K2Au3TlSb2 (R3m) by DFT-PBEsol → D_calc 8.27 g/cm^3
SrHgS2 (C2/m) by DFT-PBEsol → D_calc 5.00 g/cm^3